DFT results

Within DFT (PBEsol), monoclinic Y3Sc2InN6 (yttrium scandium indium nitride) in Cm ([100], [010] shear strain component = +4.5%) is found to have a mean distance to the nearest neighbour of 2.266 Å, a shortest distance from N to its first shell of neighbours of 2.230 Å and a longest distance from N to its first shell of neighbours of 2.469 Å.

rhombohedral ZrHfCN in R3m (biaxially strained by +2% in the (0001) plane, cell otherwise fixed) was studied in DFT (PBE), where its mean distance to the nearest neighbour equals 2.331 Å, its shortest distance from Hf to its first shell of neighbours equals 2.320 Å and its longest distance from Hf to its first shell of neighbours equals 2.336 Å.

Within DFT-LDA, tetragonal KLaSn2O6 (potassium lanthanum tin oxide) in P4/mmm (biaxially strained by +1.5% in the (110) plane, cell otherwise fixed) is found to have a mean distance to the nearest neighbour of 2.186 Å, a shortest distance from K to its first shell of neighbours of 2.834 Å and a longest distance from K to its first shell of neighbours of 3.092 Å.

monoclinic In4GaAlP6 (indium gallium aluminum phosphide) in Cm ([001], [010] shear strain component = +3.38%) was studied in DFT (PBEsol), where its mean distance to the nearest neighbour equals 2.459 Å, its shortest distance from Ga to its first shell of neighbours equals 2.393 Å and its longest distance from Ga to its first shell of neighbours equals 2.398 Å.

Within DFT (PBEsol), Co3Ag in Imm2 (+3% shear strain between [001] and [010]) is found to have a mean distance to the nearest neighbour of 2.424 Å, a shortest distance from Ag to its first shell of neighbours of 2.566 Å and a longest distance from Ag to its first shell of neighbours of 2.765 Å.

An isolated sheet of ZrVS2Se2 was studied in DFT (PBE), where its mean distance to the nearest neighbour equals 2.488 Å, its height between the outermost atoms equals 3.339 Å, its lattice constant a equals 3.516 Å, its lattice constant b equals 6.114 Å and its mean distance from the Zr site to its 6 nearest neighbours equals 2.625 Å.

Within DFT (PBE), FePtPdNi in Pmmm (-3.6% biaxial strain in the (010) plane, other dimensions held) is found to have a mean distance to the nearest neighbour of 2.572 Å, a shortest distance from Pd to its first shell of neighbours of 2.572 Å and a longest distance from Pd to its first shell of neighbours of 2.679 Å.

Within DFT (PBEsol), orthorhombic Sc2HfO5 (scandium hafnium oxide) in Cmc2_1 (under uniaxial strain of -3.6% in the [100] direction, other dimensions fixed) is found to have a mean distance to the nearest neighbour of 2.000 Å, a shortest distance from O to its first shell of neighbours of 1.968 Å and a longest distance from O to its first shell of neighbours of 2.263 Å.